Calculated properties

compound; symmetry; system; method; remark; result
TiRu; Pm3̄m; vacancy-assisted Ga migration, on the Ru sublattice, in a pair with one Ru vacancy; DFT (r2SCAN); -; "Bader charge on Ga in the most stable configuration -0.99 e; magnetic moment of the gallium atom in the minimum-energy configuration 0 μ_B; relaxation volume Ω_rel of the lowest-energy state -1.6 Å^3; d_min(Ga-Ti) in the lowest-energy configuration 2.68 Å; d_min(Ga-Ru) in the lowest-energy configuration 3.01 Å"
bilayer with PtSe₂ below and PtSSe above, AbC AcB stacking, PtSSe layered Se-Pt-S from the bottom; -; atomic planes listed from the bottom, A/B/C for anions, layers strained to share one in-plane unit cell; rev-vdW-DF2; not checked against measurements; "electrostatic potential step Δφ across the slab (vacuum above minus below) -604.5 mV; interlayer C-mode frequency (rigid-layer approximation) 18.1 cm^-1; wavenumber of the rigid-layer breathing mode 27.2 cm^-1"
PZT 50/50; R3m; Au(Pb), substitutional site 3a, coordination number 9 with O ligands, mean bond length at the site 2.77 Å; hybrid DFT (HSE06); this charge state isn't settled; "shortest Au–O bond length, q = +3 1.98 Å; Au off-site displacement, q = +3 1.62 Å; shortest Au–O bond length, q = +1 1.99 Å; Au off-site displacement, q = +1 1.43 Å; shortest Au–O bond length, q = -1 2.62 Å; Au off-site displacement, q = -1 0.26 Å"
Rh(111) (clean surface); -; ordered monolayer of the alkyne C12H5F17 (R-C≡CH → RCC* + ½ H2, R = 1H,1H,2H,2H-perfluorodecyl); BEEF-vdW on rev-vdW-DF2 geometries; "not checked against measurements; a small difference, which magnifies errors"; "incremental reaction energy per added molecule (2.30 → 2.68 nm⁻², negative if exothermic) -2.9 eV; incremental reaction energy per added molecule (2.68 → 3.22 nm⁻², negative if exothermic) -2.2 eV"
bixbyite indium oxide; -; Se(O), μ_tot(q = +3) = 1 μB, μ_tot(q = +2) = 0 μB, q = +2 in a metastable atomic configuration; DFT (r2SCAN); "it has rearranged away from the named sites; one charge is never the lowest (negative U); the host also self-traps holes; such barriers missed their lab check, and real ones can be far lower"; "classical hole-capture energy barrier from the crossing of the configuration-coordinate curves, initial charge +2 0.05 eV; Marcus barrier for hole capture in charge state +2 0.05 eV"
(101)-oriented α-cristobalite SiO₂ with a single-silanol surface concentration of 4.9 × 10¹⁴ cm⁻²; -; "Cl atom (in Cl3H2NW; bonded to W; one of 3 alike) of the adsorbed product of the step O-WCl4* + NH3 → O-WCl3(NH2)* + HCl (earlier: WCl5 binds at O-H and loses Cl as HCl), adsorption density 0.61 nm⁻²"; r2SCAN+rVV10; the product may have lower forms; "d(Cl–W) 2.31 Å; vertical distance above the highest heavy atom of the adsorbate-free surface 2.7 Å"
amorphous MgAl₂O₄ with one added Ni atom; -; q = -1, midgap Fermi level, mean over the most stable site in each supercell; HSE06 on r2SCAN geometries; "not checked against measurements; a learned potential made the glass"; solution energy relative to a free Ni atom 0.74 eV
extra W atom in phosphosilicate glass with one P to eight Si; -; q = +1, midgap Fermi level, mean over the most stable site in each supercell; DFT (r2SCAN); "not checked against measurements; the glass is a bond-switching model"; "solution energy referenced to bulk W 3.77 eV; solution energy relative to a free W atom -4.15 eV"
Sc_Si in RhSi(011) (MnP type, Si termination, depth 1.4 Å); -; b < a < c setting; BEEF-vdW on rescaled rev-vdW-DF2 geometries; the same calculation in rev-vdW-DF2 missed its lab check on pure metals; "ΔE_sub (Sc from Sc(s), Si to Si(s)) 0.87 eV; energy of segregation from the corresponding site 4.2 Å deep to this site (negative if favorable) -0.06 eV"
4H-SiC (P63mc) with Tl on 1.56% of the C sites (7.6×10²⁰ cm⁻³); -; periodic array of neutral dopants, site beside 4 Si (hexagonal), at the undoped r2SCAN lattice, site symmetry 3m, no spin-orbit coupling; LAK on r2SCAN geometries; "not checked against measurements; another form is close in energy, and other methods may prefer it"; "total spin moment per impurity 1 μ_B; magnetisation projected onto the Tl atom 0.23 μ_B; magnetic moment on the neighbours of Tl 0.17 μ_B"
monoclinic zirconia; -; Ru(Zr), charge -1, spin 1/2, about C1 symmetry, nucleus: O with 3 Zr at 2.13 to 2.28 Å and 1 Ru at 2.23 Å, 2.23 Å from the atom with the most spin; DD-PBE0 on HSE06 geometries; -; "¹⁷O Fermi contact term -5.19 MHz; anisotropic ¹⁷O hyperfine coupling constant b (A∥ = a + 2b) -2.09 MHz; oxygen-17 quadrupole coupling constant (QCC) -2.08 MHz; spin density integrated over the atom's Voronoi cell 0.011 electrons"
short-circuited Ru(0001)/wurtzite Al₀.₈₆B₀.₁₄N(0001)/Ru(0001) capacitor; -; hcp ruthenium contacts strained to fit a film 8 cation layers thick, ordered alloy with the less common cation in zigzag chains, single polarization domain; PBEsol on r2SCAN+rVV10 geometries; "not checked against measurements; an interface reacted"; electric field across the film thickness (negative when opposing the polarisation) 3.7 MV/cm